crystal, symmetry, case, functional, remark, result
"BuOH adsorbed on TiN(111), with a full layer of NH in the places of the next N", -, "coverage 1.08 per nm², intact", r2SCAN+rVV10, an idealized termination, Bader net charge on the adsorbed molecule or its fragments -0.03 e; ΔΦ 0.21 eV
bilayer of a-HfO2 on top of a-Al2O3, -, O atom (bonded to 3 Hf at 2.03 to 2.24 Å; 1.8 Å from the defect's centre; 2.5 Å into the amorphous HfO2 from the interface) at an O vacancy (charge +1; spin moment 1 μB; 4.1 Å into the amorphous HfO2 from the interface) in a stack, PBEsol ΔSCF on HSE06 geometries, atoms' shifts narrowly missed their lab check; one small model of the interface; the mean of any spin-split line; includes a wider rearrangement of the stack, O 1s core-level shift relative to the same atom in the defect-free structure 0.33 eV
F + Ti system (two neutral atoms in free space), -, "lowest electronic state found, spin-unrestricted", scalar-relativistic r2SCAN, -, ⟨S²⟩ at 0.4 Å 0.75; ⟨S²⟩ at 0.45 Å 0.75; ⟨S²⟩ at 0.5 Å 3.75; ⟨S²⟩ at 0.6 Å 3.75; ⟨S²⟩ at 0.7 Å 3.75; ⟨S²⟩ at 0.8 Å 3.75
amorphous InGaZnO4 of low density (5.24 g/cm³), -, "O atom (bonded to 2 In and 2 Zn; 3.78 Å from the defect) at interstitial H (charge +1; as a hydroxyl; nearest metals Ga at 2.4 Å, In at 2.6 Å, Zn at 3.2 Å, Zn at 3.4 Å and Ga at 3.8 Å)", LAK on r2SCAN geometries, such values missed their lab check; a learned potential made the glass; the structure isn't a minimum in HSE06, ¹⁷O quadrupolar coupling constant C_Q 1.98 MHz
decomposition of adsorbed Zn(C2H5)F to adsorbed ZnF and adsorbed C2H5 on the Rh(111) surface, -, -, harmonic transition-state theory on optB88-vdW//rev-vdW-DF2, the same calculation in rev-vdW-DF2 missed its lab check on barriers; the saddle is mainly another motion than the bond's breaking, "log10 of the forward rate constant in s⁻¹ at 200 °C 9.6; log10 of the forward rate constant in s⁻¹ at 300 °C 10.1; log10 of the forward rate constant in s⁻¹ at 400 °C 10.4; base-10 logarithm of the per-site reverse rate constant in s⁻¹ at 300 °C and unit coverages 4.9; log10 γ at 300 °C, γ = reaction probability per gas-surface collision 0.0"
CH3Br adsorbed on Si-terminated t-MoSi2(112), -, -, r2SCAN+rVV10//rev-vdW-DF2, the same calculation in rev-vdW-DF2 missed its lab check, "energy of adsorption (negative = exothermic) -0.48 eV; ΔE_form with CH4, HBr and H2 gases as the energy reference 0.37 eV"
gas-phase reaction SiMe3(NHSiMe3) + HF → SiMe3F + SiMe3(NH2), -, -, PBE0-D3(BJ), -, magnitude of the imaginary vibrational frequency at the first-order saddle point 327 cm⁻¹; TS F-H bond distance (cleaving bond) 1.404 Å; TS Si-N bond distance (cleaving bond) 1.884 Å; transition-state N-H bond length (bond being formed) 1.095 Å; transition-state Si-F bond length (bond being formed) 2.184 Å
gas-phase dissociative electron attachment e⁻ + Ga(SMe)3 → Ga(SMe)2 + SMe⁻, -, -, r2SCAN-D4//ωB97X-D3(BJ), not checked against measurements, thermochemical threshold at 0 K 1.53 eV
complex formed between TiI4 and CH3 prior to the gas-phase abstraction yielding TiI3 and CH3I, -, doublet, ωB97X-D3(BJ), -, entropy relative to the separated reactants at 298 K and 1 bar -123.8 J/(mol K); r_Ti–C (extra reactant–reactant bond) 2.85 Å; MBO of the extra Ti–C bond between the two reactants 0.27; Hirshfeld group charge Q of the atoms originating from the first reactant -0.07 e; Nα − Nβ on the first reactant fragment 0.23
substitutional nitrogen impurity (N_O) in amorphous In-Ga-Zn-O of composition In:Ga:Zn = 5:1:6, -, "at an O site originally bonded to Zn at 1.99 Å, In at 2.05 Å, Zn at 2.12 Å, In at 2.31 Å", HSE, "a learned potential made the glass; not checked against measurements, and a related check on crystals missed; one site in one model", "ΔE_rxn of O vacancy filling (½N2 reference, charge 0 → -1, EF = EC, negative when favored) 1.42 eV; ΔE_rxn of O vacancy filling (½N2 reference, charge +2 → -1, EF = EC, negative when favored) 0.95 eV"
the reaction MoH2(cyclo[CCHCHCHCH])(Cp)* → MoH2(Cp)* + cyclo[CCHCHCHCH]* on Si-terminated Mo3Si(110), -, -, r2SCAN+rVV10//rev-vdW-DF2, the same calculation in rev-vdW-DF2 missed its lab check, activation energy (Ea) relative to the adsorbed reactant state 0.86 eV
reaction Ti(N(CH3)2)Cl2* → TiCl2* + N(CH3)2* on Si-terminated C54-TiSi2(111), -, -, r2SCAN+rVV10//rev-vdW-DF2, the same calculation in rev-vdW-DF2 missed its lab check, activation energy (Ea) relative to the adsorbed reactant state 0.40 eV
β-silicon nitride, -, "Si-site Au (Au_Si), charge +1, spin 1, about C1 symmetry, nucleus: Si with 4 N at 1.70 to 1.76 Å, 1.76 Å from the atom with the most spin", r2SCAN on HSE06 geometries, the isotropic part lacks core polarization, A_iso(²⁹Si) 6.05 MHz; axial component b of the ²⁹Si hyperfine tensor (A∥ = a + 2b) -0.19 MHz
"Si nitride Si-N scission by H3PO4 (Si(OH)F2-NHSiH3 cluster, aqueous phase)", -, "3 further explicit waters, etchant at 1 mol/L, associative path", PBE0-D3(BJ)/SMD//B3LYP-D4, this method missed its lab check; the change with temperature is unreliable; ωB97M-V's Si-N barriers are far below those from measured etch rates, "log₁₀(k_TST/s⁻¹) per bond (80 °C, [etchant] = 1 M) 7.0; log₁₀(k_TST/s⁻¹) per bond (160 °C, [etchant] = 1 M) 5.9"
gaseous ScCl3(NH3), -, name: amminetrichloroscandium, ωB97M-V without VV10//ωB97X-D3(BJ), not checked against measurements, static isotropic electronic polarizability α_iso 13.0 Å³
dimerized 2×1 (100) surface of Si0.5Ge0.5 with one hydrogen atom chemisorbed on each dimer atom, -, "band of the rock of CH3 bonded to N (the 2nd highest in wavenumber of 3 such; 3 modes per cell) at the reacting site after the step Si-H* + Hf(NMe2)4 → Si-Hf(NMe2)3* + HNMe2, 1.2 nm² cell", r2SCAN+rVV10, "not checked against measurements; this method's intensities are noisy on Si and Ge, and weak ones by twofold or more; one random arrangement of the alloy; the product may have lower forms", IR intensity per cell with the field normal to the surface 6.3 km/mol
clean W(110), -, "(cyclopentadienyl)tris(dimethylamido)hafnium adsorbed on a full inhibitor layer of butylamine (bound by BuNH2 → C4H10N* + ½ H2; 6.1 per nm²), less one molecule per cell,, 1.48 nm² cell", transition-state theory on r2SCAN+rVV10, not checked against measurements; with estimated vibrations, log10 of the rate constant for non-dissociative desorption in s⁻¹ at 150 °C 11.6
Ti-doped rocksalt Al0.67Sc0.33N with Ti on 12.5% of cation sites and charge-compensating cation vacancies on 4.17%, -, "stress-free, one quasi-random Al24Sc16Ti6N48 cell", r²SCAN, the same calculation in r2SCAN+rVV10 missed its lab check, energy relative to the wurtzite phase 41.3 meV per formula unit
gaseous SnCl4(py)⁺, -, "doublet, in loosely held pieces, cation of: tetrachloro(pyridine)tin", ωB97X-D3(BJ), DFT may falsely share the charge between the ion's pieces, Sn partial atomic charge (Hirshfeld) 0.59 e; least positive Hirshfeld partial charge among the chlorine atoms -0.10 e; max. Hirshfeld charge on one Cl atom -0.01 e; Hirshfeld Nα − Nβ for the Sn atom 0.01; minimum Cl atomic spin population (Hirshfeld) 0.00; highest Hirshfeld spin population among the chlorine atoms 0.28
C2H5* dissociation to C2H4* + H* on the Ti5Si3(0001) surface exposing both Si and Ti, -, -, optB88-vdW//rev-vdW-DF2, "the same calculation in rev-vdW-DF2 missed its lab check; the program warned about an electronic state; the barrier may be too low, as DFT didn't follow the whole path", activation energy (Ea) relative to the adsorbed reactant state 0.88 eV
niobium metal (Nb), Im-3m, "self-supporting film (orientation (110), thickness 1.88 nm), 8 atomic layers", r²SCAN, -, Fermi-level DOS per atom 1.31 states/(eV atom)
adsorbed CH2N on Si-terminated NiSi2(111), -, -, rev-vdW-DF2, this method missed its lab check, "ΔE_form with CH4, NH3 and H2 gases as the energy reference 1.58 eV"
"SiHMe3 adsorbed on Si(100)-(2×1), with one NH2 and one H on each dimer, and every NH2 on the same side of the row", -, "coverage 0.85 per nm², intact", r2SCAN+rVV10, -, Bader net charge on the adsorbed molecule or its fragments -0.01 e; adsorbate-induced shift of the vacuum level -0.14 eV
gas-phase reaction CH2CHNH2 → CH2CHNH + H, -, -, r2SCAN+rVV10//PBE0-D3(BJ), -, ΔrH(298 K) 351.2 kJ mol⁻¹